Calculated properties

Compound & Space group & Theory & Result \\
\hline
Ca$_{21}$Bi$_8$Br$_{18}$ & Fm$\bar{3}$m & HSEsol & volume 34.3 A^3/atom \\
Ni3GeO5 & R-3m & r2SCAN+U & E$_{hull}$ (compound itself excluded from the hull) 1 meV/atom \\
Ni$_4$SiB & P4/nbm & r2SCAN & modulus of rigidity (G) 77.6 GPa; Young's modulus of elasticity 210 GPa \\
Li$_3$CoH$_6$ & C2/m & r2SCAN & heat of formation -0.36 eV per atom \\